Calculated properties

Crystal & Space group & System & expt. & Functional & Remark & Result \\
\hline
hexagonal ordered BaGe$_{1.5}$Si$_{0.5}$ & P-6m2 & - & - & GGA-PBEsol & - & DOS within ~0.2 eV of E$_{F}$ 0.484 states/eV per atom; Voigt–Reuss–Hill shear modulus 15.22 GPa; Young's modulus (Voigt–Reuss–Hill average) 41.00 GPa; C$_{11}$ 62.27 GPa; C$_{12}$ 54.31 GPa; C$_{13}$ 24.52 GPa \\
tetragonal W$_{3}$Si$_{4}$ & I4/mmm & - & - & PET-OMat-S (machine-learned potential) & - & minimum optical phonon frequency ω$_{min}$ at the Γ point (imaginary modes negative) 116.4 cm⁻¹ \\
1T-VSe2 & P-3m1 & - & - & LDA (VWN) & - & DOS within ~0.2 eV of E$_{F}$ 0.890 states/eV per atom; mean Fermi velocity ⟨v$_{F}$⟩ 2.657 10⁵ m/s; max. atomic spin moment m$_{s}$ 0.000 μB \\
rhombohedral Sr$_{3}$VBiO$_{8}$ & R3m & - & - & r²SCAN+D3(BJ)-ATM & - & minimum optical phonon frequency ω$_{min}$ at the Γ point (imaginary modes negative) -174.1 cm⁻¹; ⟨ε$_{∞}$⟩ 3.792; directionally averaged long-wavelength refractive index 1.947; optical anisotropy Δn (n$_{e}$ − n$_{o}$) -0.030 \\
tetragonal ordered GaAs$_{0.5}$P$_{0.25}$Sb$_{0.25}$ & I-4 & - & - & r²SCAN & - & hole conductivity effective mass (directional harmonic mean) 0.134 m_e; Ga$_{4}$P$_{3}$Sb–Ga$_{4}$As$_{3}$Sb mixing energy (I-42m endmembers as reference) 4.457 meV atom⁻¹ \\
LaSnC & P4/nmm & - & - & GGA-PBEsol & - & DOS within ~0.2 eV of E$_{F}$ 0.638 states/eV per atom; direction-averaged Drude plasma frequency 5.100 eV; ab-plane unscreened plasma frequency 5.854 eV; ω$_{p}$ ∥ c 3.079 eV; directionally averaged resistivity–mean free path product 12.23 10⁻¹⁶ Ω m²; basal-plane ρλ 9.619 10⁻¹⁶ Ω m² \\
rhombohedral MnSiO$_{3}$ & R-3 & biaxially strained by +1.6% in the (0001) plane & unstrained MnSiO3 (rhodonite, P-1): refractive index = 1.733 (at 589 nm) & HSE06+BSE & - & binding energy E$_{b}$ of the lowest-energy direct exciton 1.116 eV; photon energy of the first optically allowed exciton resonance 4.051 eV; index of refraction at 589 nm (excitons included) 1.884 \\
hexagonal Zr$_{5}$NbC$_{2}$N$_{4}$ & P-6m2 & - & - & HSE & - & theoretical E$_{gap}$ 0.00 eV \\
Nb2VRh & P4/mmm & +4.5% biaxial strain in the (001) plane & - & revTPSS & - & cell volume per atom 16.4 Å^3/atom \\
ZrV3B4 & Pmm2 & on the lattice of ZrTa3B4 & - & optB86b-vdW & - & DOS within ~0.2 eV of E$_{F}$ 0.458 states/eV per atom \\
IrPt2Pd & P4/mmm & - & - & r²SCAN & - & ρ$_{calc}$ 19.17 g/cm³; mean distance to the closest neighbouring atom 2.731 Å; lattice constant a 2.774 Å; c 7.752 Å; mean Ir-site bond distance (CN = 12) 2.736 Å \\
orthorhombic AuSnSb$_{2}$ & Cmmm & - & - & HSE & - & cell volume per atom 25.6 Å^3/atom \\
Pt2CoAl & P4/mmm & - & - & GGA-PBEsol & - & formation energy from the elements -0.56 eV per atom \\
ZrV2N3 & R32 & - & - & GGA-PBEsol & doubtful: two programs disagree under PBEsol & formation energy from the elements -1.34 eV per atom \\
tetragonal Sc$_{2}$Hf$_{2}$BiSb & I4mm & - & - & GGA-PBEsol & - & minimum optical phonon frequency ω$_{min}$ at the Γ point (imaginary modes negative) 72.52 cm⁻¹ \\
trigonal W$_{2}$TiMoSe$_{8}$ & P3m1 & - & - & MS2 & doubtful: it includes the strain energy of another functional's geometry & formation energy from the elements -0.71 eV per atom \\